compound	symmetry	functional	formation enthalpy [eV atom⁻¹]
Ga4 Ni1 Rh2 Sr1	R$\bar{3}$m	r2SCAN	-0.58
Ag1 Au2 Ca2	Immm	r2SCAN	-0.67
Ga1 Nb4 Ti10	C2/m	r2SCAN	-0.03
Cu3 Ir1 La2 Sn4	P$\bar{4}$m2	r2SCAN	-0.51
C$_{20}$H$_{18}$I$_2$N$_2$O$_6$Pd	P$\bar{1}$	r2SCAN+rVV10	-0.23
C12H12HoNaO12	C2221	r2SCAN+rVV10	-0.99
Al3 Ga2 La3	Cmcm	r2SCAN	-0.59
Ge1 Rh2 Ta1	I4/mmm	r2SCAN	-0.55